First-principles data

mBEEF predicts that B2CS (I-42d) has a volume of 9 Å³ per atom.
PBEsol gives CsNaMgPb (Ama2) (+0.75% uniaxial strain parallel to [001]) a volume of 40 Å³ per atom.